According to r2SCAN+rVV10, As2Se3 in #164 has a nearest neighbours (As–Se) of 2.62 Å. At the r2SCAN meta-GGA level, ordered Ga0.5Al0.5O in #166 shows a nearest neighbours (Al–O) of 1.89 Å and a nearest neighbours (Ga–O) of 2.05 Å. According to r2SCAN meta-GGA, CuAgF4 in #14 has a nearest neighbours (Cu–F) of 1.88 Å and a nearest neighbours (Ag–F) of 2.09 Å. At the r2SCAN meta-GGA level, BaZn2(BO3)2 in P212121 shows a nearest neighbours (B–O) of 1.36 Å, a nearest neighbours (Zn–O) of 1.93 Å and a nearest neighbours (Ba–O) of 2.74 Å.